{"formula": "(100)-oriented AgAl3 surface", "sg": "P4/nmm", "case": "film 5.7 angstroms in thickness", "xc": "PBEsol", "surface energy [J m-2]": 0.92}
{"formula": "(010)-oriented CuGe2As3 surface", "sg": "Cc", "case": "film 17.8 angstroms in thickness", "xc": "vdW-DF2", "remark": "doubtful: it includes the strain energy of another functional's geometry", "surface energy [J m-2]": 0.63}
{"formula": "(010)-oriented Sc2SbBi surface", "sg": "Pbcm", "case": "film 7.2 angstroms in thickness", "xc": "r2SCAN+SOC", "remark": "doubtful: it includes the strain energy of another functional's geometry", "surface energy [J m-2]": 0.86}
{"formula": "(10-10)-oriented La2Pd4InAl surface", "sg": "P-3m1", "case": "film 7.8 angstroms in thickness", "xc": "PBEsol", "surface energy [J m-2]": 1.46}
{"formula": "Sc2RuCo", "sg": "Fm-3m", "case": "(110) surface, 4.4 Å film", "xc": "WC", "remark": "doubtful: it includes the strain energy of another functional's geometry", "surface energy [J m-2]": 1.91}
{"formula": "(010)-oriented YScNi2Zn surface", "sg": "Imm2", "case": "film 10.4 angstroms in thickness", "xc": "LDA", "remark": "doubtful: it includes the strain energy of another functional's geometry", "surface energy [J m-2]": 1.79}
{"formula": "(100)-oriented Th2NSbO surface", "sg": "I-4m2", "case": "film 12.0 angstroms in thickness", "xc": "LDA", "remark": "doubtful: it includes the strain energy of another functional's geometry", "surface energy [J m-2]": 1.57}
{"formula": "(110)-oriented MgRuCoGe surface", "sg": "F-43m", "case": "film 10.4 angstroms in thickness", "xc": "r²SCAN", "surface energy [J m-2]": 1.72}
{"formula": "(010)-oriented TiMo8 surface", "sg": "C2/m", "case": "film 6.6 angstroms in thickness", "xc": "N12", "remark": "doubtful: it includes the strain energy of another functional's geometry", "surface energy [J m-2]": 3.14}
{"formula": "InSnBr3", "sg": "R-3", "case": "(11-20) surface, 7.8 Å film", "xc": "PBEsol", "surface energy [J m-2]": 0.10}
{"formula": "(001)-oriented AuAsTe surface", "sg": "C2/m", "case": "film 6.6 angstroms in thickness", "xc": "PET-OMat-S (machine-learned potential)", "surface energy [J m-2]": 0.04}
{"formula": "(010)-oriented KLiO surface", "sg": "Cmce", "case": "film 9.5 angstroms in thickness", "xc": "r²SCAN", "surface energy [J m-2]": 0.98}